{"formula": "V4ZnGe3", "sg": "I4/mcm", "case": "(101) surface", "xc": "RPBE", "DFT-RPBE adsorption energy E_ads of H [eV]": -0.48, "DFT-RPBE adsorption energy E_ads of N [eV]": -1.12, "ΔE_H* − ΔE_N* (RPBE) [eV]": 0.64}
{"formula": "MgRh₂Sn₃ intermetallic", "sg": "R3m, no. 160", "case": "(0001) slab", "xc": "RPBE", "DFT-RPBE adsorption energy E_ads of H [eV]": -0.13, "DFT-RPBE CO adsorption energy [eV]": -1.13, "relative adsorption energy E_ad(H) − E_ad(CO) at the RPBE level [eV]": 1.00}